Calculated properties

## ZrRh2Cu in P4/mmm
HSE results
N(E) within ~0.4 eV of E_F: 0.479 states/eV per atom

## trigonal SrIrRhO₆ in P312, neutral native Sr interstitial (Srᵢ), 27-site supercell
r²SCAN results
N(E) within ~0.4 eV of E_F: 0.422 states/eV per atom
spin polarization near the Fermi level: 11.41 %
total spin moment m_s of the cell: 4.003 μ_B
largest on-site spin moment: 0.992 μ_B

## Ba3Rh4Sn4 in I-42m
r2SCAN+D3(BJ) results
N(E) within ~0.4 eV of E_F: 0.514 states/eV per atom

## tetragonal In₉Sn₂Bi in P4/mmm
rMS-RPBEl results
N(E) within ~0.4 eV of E_F: 0.500 states/eV per atom